Calculated properties

crystal & space group & theory & result \\
\hline
Sc2InAl2 & P4/mbm & DFT-r2SCAN & volume 20.6 Å^3/atom \\
LiSc4Al3 & Im-3m & DFT-r2SCAN & ΔHf -0.38 eV atom⁻¹ \\